| Crystal | Case | Theory | Remark | Result |
|---|---|---|---|---|
| thermal ALD of RhSi on Si-terminated MnP-type RhSi(011) (b < a < c) using CpRh(C2H4)2 followed by Si3H8 | doses: 10 Pa for 2 s then 100 Pa for 10 s, with 5 s purges | a mean-field microkinetic model on rev-vdW-DF2 (worse than guessing on published processes) | this model missed its lab check; the model has no sink for the precursor's carbon, so any that stays limits growth; no growth of RhSi, with solid C favoured; that may be false, as this functional puts deposition too far uphill | net Rh growth per cycle (200 °C) 0.00 atoms/nm²; net Si growth per cycle (200 °C) 0.00 atoms/nm² |
| an isolated pair of neutral H and Se atoms | lowest electronic state found | scalar-relativistic r²SCAN | - | energy of the next electron configuration found above the lowest (0.05 Å apart) 0.45 eV; energy of the next electron configuration found above the lowest (0.07 Å apart) 0.42 eV; energy of the next electron configuration found above the lowest (0.1 Å apart) 0.43 eV; energy of the next electron configuration found above the lowest (0.125 Å apart) 0.55 eV; energy of the next electron configuration found above the lowest (0.15 Å apart) 0.71 eV; energy of the next electron configuration found above the lowest (0.2 Å apart) 0.95 eV |